Calculated properties

* hexagonal LiTlGe (P63mc): DFT (PBEsol) formation energy -0.1 eV per atom